First-principles data

When a surface O atom (bonded to H and Hf, and to Hf of the adsorbate; donating an H bond to N; 0.1 Å above the adsorbate-free surface's top heavy atom) beside intact adsorbed Hf(NEt2)4 on monoclinic HfO₂(1̄11) hydroxylated to 2.3 bridged and 2.3 terminal OH groups/nm² (surface concentration Γ = 0.57 nm⁻²) is calculated with r²SCAN+rVV10 (remark: at best metastable, as a reacted form is lower), the length of the O–H bond is 0.98 Å, the length of the O–Hf bond is 2.06 Å, the length of the O-Hf bond to the adsorbed species is 2.30 Å and the H-bond distance between its own H and the accepting N atom is 1.93 Å.